DFT results

tetragonal NpIr₂Ge₂ in #139 / r2SCAN / E_f -0.71 eV atom⁻¹
Ag2FeO4 in Fddd / r²SCAN+U / V/N 13.2 Å^3/atom